DFT results

[r²SCAN+rVV10] CoCp(CO)2 adsorbed on α-cristobalite SiO2(101) with 4.9 Si-CH3 per nm², coverage 0.61 per nm², intact: shortest nonbonded distance from Co of the adsorbed species to H of the substrate surface = 2.93 Å, maximum change in Co–C bond length upon adsorption = 0.013 Å